Crystal & System & Method & Remark & Result \\
\hline
H interstitial defect in a low-density amorphous InGaZnO$_{4}$ network (5.53 g cm⁻³) & 168-atom sample no. 4 & DD-PBE0 & a learned potential made the glass; not checked against measurements; corrected for the glass's own relaxation & transition level below conduction band (+1/-1, between each charge's most stable site, counting only the hydride at -1) -0.28 eV; transition level below conduction band (+1/-1, between each charge's most stable site) 0.20 eV \\
oxygen vacancy in amorphous In–Ga–Zn–O (In:Ga:Zn = 2:1:2) & mean over samples & HSE06 hybrid DFT & a learned potential made the glass; not checked against measurements; the RPA puts such levels lower in energy & transition level below conduction band (+2/0, between each charge's most stable site) -0.28 eV \\
F-doped amorphous In-Zn-O (one F_O, In:Zn = 1:5) & at an O site originally bonded to Zn at 2.02 Å, Zn at 2.04 Å, Zn at 2.05 Å, In at 2.30 Å & HSE06 (relaxed in HSE06) & a learned potential made the glass; not checked against measurements; one site in one model; the ion has left its site, so it's more like an interstitial near a neutral vacancy & transition level below conduction band (+1/-1) -0.69 eV \\
amorphous indium gallium zinc oxide (In:Ga:Zn = 4:1:1 in atomic ratio) with interstitial hydrogen & 174-atom sample no. 5 & DD-PBE0 & a learned potential made the glass; not checked against measurements; corrected for the glass's own relaxation & transition level below conduction band (+1/-1, between each charge's most stable site, counting only the hydride at -1) -0.59 eV; transition level below conduction band (+1/-1, between each charge's most stable site) -0.50 eV \\
N-doped amorphous In-Ga-O (one N_O, In:Ga = 1:2) & at an O site originally bonded to Ga at 1.85 Å, In at 2.12 Å, In at 2.19 Å, Ga at 2.21 Å & r2SCAN meta-GGA & a learned potential made the glass; not checked against measurements, and a related check on crystals missed; a single hole may be bound too weakly; one site in one model; a lower form of another sort isn't counted; the holes would rather be in the valence band & transition level below conduction band (0/-1) 2.43 eV; transition level above valence band (0/-1) -0.60 eV \\
Cl on O's site in amorphous Ga-Zn oxide (Ga:Zn = 5:1) & at an O site originally bonded to Ga at 1.83 Å, Ga at 1.84 Å, Ga at 1.92 Å & HSE06 hybrid DFT & a learned potential made the glass; not checked against measurements; one site in one model; the ion has left its site, so it's more like an interstitial near a neutral vacancy & transition level below conduction band (+1/-1) -0.20 eV \\
chlorine incorporated in place of oxygen in an amorphous oxide of In, Ga and Zn in the atomic ratio 1:1:4 & at an O site originally bonded to Ga at 1.85 Å, Ga at 1.85 Å, Zn at 1.92 Å & HSE06 hybrid DFT & a learned potential made the glass; not checked against measurements; one site in one model; includes a lasting rearrangement of the glass & transition level below conduction band (+1/-1) -0.69 eV \\
amorphous indium gallium zinc oxide (In:Ga:Zn = 10:1:1 in atomic ratio) with interstitial oxygen & at a site where it rests at charge 0 as a peroxide ion, with O bonded to Zn at 2.10 Å, In at 2.28 Å, and O bonded to In at 2.18 Å, In at 2.19 Å, In at 2.37 Å & r2SCAN meta-GGA & a learned potential made the glass; not checked against measurements, and a related check on crystals missed; a single hole may be bound too weakly; one site in one model; includes a lasting rearrangement of the glass & transition level below conduction band (0/-1) 0.02 eV; transition level below conduction band (-1/-2) 0.57 eV; transition level above valence band (0/-1) 1.08 eV; transition level above valence band (-1/-2) 0.53 eV \\
F-doped amorphous In-Zn-O (one F_O, In:Zn = 1:2) & at an O site originally bonded to Zn at 1.95 Å, In at 2.15 Å, In at 2.23 Å, Zn at 2.46 Å, In at 2.48 Å & HSE06 hybrid DFT & a learned potential made the glass; not checked against measurements; one site in one model & transition level below conduction band (+1/-1) -1.45 eV \\
amorphous indium gallium zinc oxide (In:Ga:Zn = 4:2:3 in atomic ratio) with interstitial oxygen & at a site where it rests at charge 0 as a peroxide ion, with O bonded to Zn at 1.91 Å, Zn at 2.05 Å, and O bonded to In at 2.13 Å, In at 2.28 Å, In at 2.52 Å & DD-PBE0 & a learned potential made the glass; not checked against measurements, and a related check on crystals missed; a single hole may be bound too weakly; one site in one model & transition level below conduction band (0/-1) -0.16 eV; transition level below conduction band (-1/-2) 1.42 eV; transition level above valence band (0/-1) 3.10 eV; transition level above valence band (-1/-2) 1.53 eV \\
substitutional N at the O site in amorphous Ga$_{2}$O$_{3}$ & at an O site originally bonded to Ga at 1.81 Å, Ga at 1.87 Å, Ga at 1.92 Å & HISS & a learned potential made the glass; not checked against measurements, and a related check on crystals missed; a single hole may be bound too weakly; one site in one model & transition level below conduction band (+1/0) 2.28 eV; transition level below conduction band (0/-1) 2.04 eV; transition level above valence band (+1/0) 2.36 eV; transition level above valence band (0/-1) 2.60 eV \\
nitrogen incorporated in place of oxygen in an amorphous oxide of In, Ga and Zn in the atomic ratio 2:1:3 & at an O site originally bonded to Zn at 1.98 Å, Zn at 2.08 Å, In at 2.17 Å, In at 2.22 Å & HISS & a learned potential made the glass; not checked against measurements, and a related check on crystals missed; a single hole may be bound too weakly; one site in one model & transition level below conduction band (+1/0) 1.53 eV; transition level below conduction band (0/-1) 1.01 eV; transition level above valence band (+1/0) 1.62 eV; transition level above valence band (0/-1) 2.14 eV \\